crystal & space group & method & density [g/cm^3] & formation energy ΔE$_{cp}$ relative to the most competing phases [meV atom⁻¹] & atomization energy per atom [eV/atom] & Fermi-level density of states [per eV per atom] \\
\hline
RaRhAl4 & Pmma & DFT-r2SCAN & 5.36 & 33 & 4.06 & 0.35 \\
In$_3$AgPdRh$_4$Mn$_3$ & I$\bar{4}$m2, tetragonal & DFT-r2SCAN & 9.91 & 16 & 4.26 & 0.21 \\